Calculated properties

PbSnSTe (space group Cm) was studied in PET-OMat-S (machine-learned potential), where its V/N equals 30.5 Å^3/atom. GaSi2P (space group I-42d) was studied in GGA-PBEsol, where its V/N equals 19.9 Å^3/atom. Within HSE, Al2Ga2NP3 (space group R3m) is found to have a V/N of 17.7 Å^3/atom. ZnCd2SeTe2 (space group I-4m2) was studied in Stillinger-Weber (force field), where its V/N equals 29.9 Å^3/atom. Within GGA-PBEsol, Ag2SiSe3 (space group Cmc2_1) is found to have a V/N of 23.9 Å^3/atom. Cr8Ru5 (space group R-3m) was studied in r²SCAN, where its V/N equals 12.4 Å^3/atom. Cu8Si3Ge (space group I4mm) was studied in GGA-PBEsol, where its V/N equals 12.8 Å^3/atom. Within GGA-PBEsol, the scandium gallium telluride Sc2GaTe (space group Cmcm) is found to have a V/N of 21.7 Å^3/atom.